{"compound": "Al3 Mg1 Rh4", "space_group": "No. 123", "system": "neutral Rh on the Al site (site 2 of 3), 32-atom cell", "method": "r²SCAN", "average DOS within approximately ±0.4 eV of the Fermi level [states/eV per atom]": 0.319}
{"compound": "Al2 Ga1 Ge1 La2 (11-20) surface", "space_group": "No. 187", "system": "8.6 Å film", "method": "TM", "average DOS within approximately ±0.2 eV of the Fermi level [states/eV per atom]": 0.776}
{"compound": "Al1 In1 P2", "space_group": "No. 122", "method": "N12", "volume [Å³ per atom]": 22.1}
{"compound": "Ge5 Si2 Sn1", "space_group": "No. 82", "method": "r²SCAN", "enthalpy of formation [eV per atom]": 0.03}
{"compound": "B1 Fe1 Y1 (100) surface", "space_group": "No. 129", "system": "7.0 Å film", "method": "PBEsol", "average nearest-neighbor distance ⟨d_NN⟩ [angstrom]": 2.208, "slab thickness between the outermost nuclei [angstrom]": 5.249, "separation of the closest pair of atoms [angstrom]": 1.918}
{"compound": "Cu3AsS4", "space_group": "I-42m", "system": "Te substituting for Cu (site 1 of 2), 1 in 12", "method": "r²SCAN", "average DOS within approximately ±0.4 eV of the Fermi level [states/eV per atom]": 0.359}
{"compound": "NbCoP", "space_group": "P-62m", "system": "(10-10) surface, 15.6 Å film", "method": "PET-OMat-S (machine-learned potential)", "surface energy γ [J/m^2]": 2.26}
{"compound": "C1 Hf4 N5 Zr2", "space_group": "No. 12", "system": "neutral Hf vacancy defect, 36-atom cell, from the pure elements", "method": "r²SCAN", "remark": "doubtful", "defect formation enthalpy ΔH_f [eV]": 2.63}
{"compound": "Li2IrI6", "space_group": "P-31m", "method": "HSE06+D3(BJ)", "enthalpy of formation [eV per atom]": -0.96}
{"compound": "Cu1 Ni5 (11-20) surface", "space_group": "No. 187", "system": "4.9 Å film", "method": "PBEsol", "workfunction [eV]": 4.57}
{"compound": "Co1 Mo1 Ti1 V1", "space_group": "No. 99", "system": "Cu substitutional on Co, 1 in 8", "method": "HSE06", "average DOS within approximately ±0.4 eV of the Fermi level [states/eV per atom]": 0.502}
{"compound": "ZrIrPtZn", "space_group": "I-4m2", "method": "PBEsol", "enthalpy of formation [eV per atom]": -0.79}
{"compound": "Hf1 Sc5 Zn6 (010) surface", "space_group": "No. 65", "system": "14.0 Å film", "method": "r2SCAN+SOC", "workfunction [eV]": 3.89}
{"compound": "Cl6 Cs2 Pb1 Pd1", "space_group": "No. 225", "system": "Pt substitutional on Pd, 1 in 4", "method": "rev-vdW-DF2", "average DOS within approximately ±0.4 eV of the Fermi level [states/eV per atom]": 0.368}
{"compound": "Ag1 Mg5 Sn4", "space_group": "No. 123", "method": "PBEsol+D3(BJ)", "remark": "doubtful", "average DOS within approximately ±0.4 eV of the Fermi level [states/eV per atom]": 0.437}
{"compound": "B6 Co21 Ga2", "space_group": "No. 225", "method": "r2SCAN+rVV10", "average DOS within approximately ±0.4 eV of the Fermi level [states/eV per atom]": 0.927, "spin polarization near the Fermi level [%]": -59.59, "max. atomic spin moment m_s [μB]": 2.069}